{"compound": "CaTiF₆ (calcium hexafluorotitanate)", "space_group": "C2/m", "method": "LDA", "calculated minimum direct band gap [eV]": 4.894}
{"compound": "TaInO₃", "space_group": "C2/m", "method": "HISS", "calculated minimum direct band gap [eV]": 2.429, "hole effective mass mh* harmonically averaged over directions [m_e]": 1.496}
{"compound": "Ge₂O₃", "space_group": "R3̄", "method": "GW (G₀W₀@PBEsol)", "calculated minimum direct band gap [eV]": 4.951}
{"compound": "BaSe₂O₅ (barium diselenite)", "space_group": "C2/c", "system": "two-dimensional structure, 2 ML", "method": "HSE06+D3", "calculated minimum direct band gap [eV]": 4.696}
{"compound": "CdIn4Sb4S", "space_group": "R3m", "system": "(11-20) surface, 4.5 Å film", "method": "r2SCAN+D3(BJ)-ATM", "calculated minimum direct band gap [eV]": 1.677}
{"compound": "Na₂KP", "space_group": "Fm3̄m", "system": "(110) facet, t_film = 12.7 Å", "method": "PBEsol", "calculated minimum direct band gap [eV]": 0.376}
{"compound": "Pb₅SSe₂Te₂", "space_group": "I4mm", "system": "(100) facet, t_film = 9.3 Å", "method": "HSE06", "calculated minimum direct band gap [eV]": 1.206}
{"compound": "Pb₂CsF₅", "space_group": "I4/mmm", "system": "(100) facet, t_film = 11.8 Å", "method": "HSE06", "remark": "doubtful: the cell's symmetry or starting geometry may have kept it from a lower structure", "calculated minimum direct band gap [eV]": 4.722}
{"compound": "Ge₄S₂SeTe", "space_group": "P2₁/m", "system": "(010) facet, t_film = 7.8 Å", "method": "HSE06", "calculated minimum direct band gap [eV]": 1.156}
{"compound": "Al₂CS", "space_group": "I4̄2d", "system": "(110) facet, t_film = 5.3 Å", "method": "HISS", "calculated minimum direct band gap [eV]": 2.061}
{"compound": "Ra₂TeF₂", "space_group": "I4/mmm", "system": "(101) facet, t_film = 8.5 Å", "method": "HLE16", "calculated minimum direct band gap [eV]": 2.038}
{"compound": "YbOBr (ytterbium oxybromide)", "space_group": "P4/nmm", "system": "two-dimensional structure, 3 ML", "method": "sX-LDA", "remark": "4f levels left out", "calculated minimum direct band gap [eV]": 5.428}
{"compound": "In3Al2P4As", "space_group": "Imm2", "system": "(100) surface, 8.1 Å film", "method": "HSE06", "calculated minimum direct band gap [eV]": 2.260}
{"compound": "Pb₆MgS₇", "space_group": "C2/m", "method": "HSEsol", "calculated minimum direct band gap [eV]": 1.263, "hole effective mass mh* harmonically averaged over directions [m_e]": 0.269}
{"compound": "ZnHg₃Te₄", "space_group": "I4̄2m", "method": "HSE06", "calculated minimum direct band gap [eV]": 0.412, "hole effective mass mh* harmonically averaged over directions [m_e]": 0.079}
{"compound": "Mg2CdZnO4", "space_group": "I-42m", "system": "(100) surface, 4.7 Å film", "method": "HSE06", "calculated minimum direct band gap [eV]": 0.983}
{"compound": "KTlCl4", "space_group": "I41/a", "method": "WC", "calculated minimum direct band gap [eV]": 2.011}
{"compound": "Hg₄CdSSe₄", "space_group": "Imm2", "system": "(010) facet, t_film = 6.5 Å", "method": "HSE06", "calculated minimum direct band gap [eV]": 1.357}
{"compound": "FrCdI3", "space_group": "C2/m", "method": "HISS+SOC", "calculated minimum direct band gap [eV]": 3.884, "hole effective mass mh* harmonically averaged over directions [m_e]": 0.837}
{"compound": "SnAg₂CaS₄", "space_group": "I4̄2m", "system": "(100) facet, t_film = 12.2 Å", "method": "HSE06", "calculated minimum direct band gap [eV]": 2.503}
{"compound": "SnCa₃Se₄", "space_group": "P4/mmm", "system": "(110) facet, t_film = 5.9 Å", "method": "HSE06", "calculated minimum direct band gap [eV]": 2.296}
{"compound": "GaAl2As3", "space_group": "Cmc21", "method": "PBEsol", "calculated minimum direct band gap [eV]": 1.329}
{"compound": "Cs₂TeCl₄Br₂", "space_group": "I4/mmm", "system": "(101) facet, t_film = 12.2 Å", "method": "HSE06", "calculated minimum direct band gap [eV]": 3.304}
{"compound": "LiAlO₂ (lithium aluminate)", "space_group": "I4₁/amd", "system": "(110) facet, t_film = 5.5 Å", "method": "r2SCAN", "calculated minimum direct band gap [eV]": 4.505}
{"compound": "KBr₂", "space_group": "C2/m", "system": "(010) facet, t_film = 4.9 Å", "method": "HSEsol", "calculated minimum direct band gap [eV]": 3.490}
{"compound": "Ti₂CeO₆", "space_group": "P3̄1m", "system": "(112̄0) facet, t_film = 10.1 Å", "experiment": "bulk Ti2CeO6 (C2/m): band gap = 2.7 eV", "method": "r2SCAN", "calculated minimum direct band gap [eV]": 1.938}
{"compound": "In3GaPSb3", "space_group": "Cm", "system": "(010) surface, 8.8 Å film", "method": "PBEsol", "calculated minimum direct band gap [eV]": 0.957}
{"compound": "HfGeO₄ (hafnium germanate)", "space_group": "P2₁2₁2", "system": "(001) facet, t_film = 11.0 Å", "method": "r2SCAN", "calculated minimum direct band gap [eV]": 2.493}
{"compound": "GaMgAs", "space_group": "C2", "system": "(001) facet, t_film = 22.5 Å", "method": "HSE06", "remark": "doubtful: the cells may differ in a second way, such as a distortion that only some of them made, so their differences needn't come from the stated change", "calculated minimum direct band gap [eV]": 0.825}
{"compound": "MgWO4", "space_group": "C2/c", "experiment": "MgWO4 (wolframite, P2/c): band gap = 4.06 eV (direct, optical absorption)", "method": "r2SCAN+D3(BJ)", "calculated minimum direct band gap [eV]": 4.185}
{"compound": "Sc₂S₃ (scandium(III) sulfide)", "space_group": "R3̄c", "system": "(101̄0) facet, t_film = 5.5 Å", "experiment": "bulk Sc2S3 (Fddd): band gap = 2.8 eV", "method": "r2SCAN+rVV10", "calculated minimum direct band gap [eV]": 2.170}
{"compound": "Ag3BrI2", "space_group": "Imm2", "system": "(010) surface, 13.5 Å film", "method": "HSEsol", "calculated minimum direct band gap [eV]": 2.621}